{"compound": "tetragonal AsLaRh2Sb", "space_group": "P4/nmm, #129", "system": "(100)-oriented surface, 8.8 Å film", "method": "DFT (r2SCAN)", "workfunction [eV]": 4.0}
{"compound": "hexagonal Br12La3Pu", "space_group": "P-6, #174", "method": "DFT-PBEsol", "average volume per atom [Å³ per atom]": 30}
{"compound": "tetragonal GaHfPdRu", "space_group": "I-4m2, #119", "method": "DFT (r2SCAN)", "electronic density of states near the Fermi level (within about 0.4 eV) [states/eV per atom]": 0.289}
{"compound": "tetragonal Ag2CaGeSi", "space_group": "I4mm, #107", "system": "neutral vacancy on the Si sublattice (V_{Si}), 25-atom cell, from the pure elements", "method": "DFT-PBEsol", "ΔE_f [eV]": 1.3}
{"compound": "Sc2PdCu", "space_group": "Fm-3m", "system": "neutral O interstitial, 32-atom cell", "method": "hybrid DFT (HSE06)", "electronic density of states near the Fermi level (within about 0.4 eV) [states/eV per atom]": 0.505}
{"compound": "tetragonal FPrS", "space_group": "P4/nmm, #129", "method": "HSEsol", "largest single-site spin moment (m_max) [Bohr magnetons]": 1.939}
{"compound": "tetragonal Ge5Si3", "space_group": "P-4m2, #115", "system": "neutral Si-on-Ge antisite (Si_{Ge}) (site 1 of 3), 32-atom cell", "method": "hybrid DFT (HSE06)", "calculated largest energy gap near the Fermi level [eV]": 0.988, "calculated HOMO-LUMO gap [eV]": 0.988}
{"compound": "trigonal Mo2O8Zr", "space_group": "P-3m1, #164", "system": "Cu replacing Mo (Cu_{Mo}), 16.7% Cu", "method": "DFT (LDA)", "net spin magnetisation per cell [Bohr magnetons]": 5, "largest single-site spin moment (m_max) [Bohr magnetons]": 1.440}
{"compound": "rhombohedral Mn3RhTe8", "space_group": "R-3m, #166", "system": "nanosheet, 1 layer", "method": "rVV10", "remark": "doubtful", "DOS spin polarization near E_F [%]": -11.91}
{"compound": "hexagonal CuMgP", "space_group": "P63mc, #186", "method": "DFT-PBEsol", "calculated min. direct gap [eV]": 0.477}
{"compound": "cubic CoH6KRb2", "space_group": "Fm-3m, #225", "system": "neutral vacancy on the H sublattice (V_{H}), 40-atom cell", "method": "hybrid DFT (HSE06)", "calculated largest energy gap near the Fermi level [eV]": 2.767, "calculated HOMO-LUMO gap [eV]": 2.767, "net spin magnetisation per cell [Bohr magnetons]": 1, "largest single-site spin moment (m_max) [Bohr magnetons]": 0.850}
{"compound": "Cu2ZnSiS4", "space_group": "Pmn21", "system": "Sn substituting for Cu, 1 in 8", "method": "DFT-PBEsol", "energy of substitution [eV]": 2.6}
{"compound": "rhombohedral MgSeTeZn", "space_group": "R3m, #160", "method": "LAK", "calculated largest energy gap near the Fermi level [eV]": 2.429, "calculated HOMO-LUMO gap [eV]": 2.429}
{"compound": "rhombohedral Cd3O14PbTa4", "space_group": "R-3m, #166", "method": "LC-ωPBE", "calculated bandgap [eV]": 8.6}
{"compound": "monoclinic AsIn6P5", "space_group": "Pm, #6", "system": "neutral As-on-P antisite (As_{P}) (site 3 of 5), 24-atom cell", "method": "DFT (r2SCAN)", "average outward displacement of the defect's nearest neighbors [Å]": 0.051, "maximum host-atom displacement Δr_max [Å]": 0.061}
{"compound": "hexagonal AsFrZn", "space_group": "P-6m2, #187", "system": "(11-20)-oriented surface, 4.2 Å film", "method": "DFT (r2SCAN)", "calculated min. direct gap [eV]": 1.506}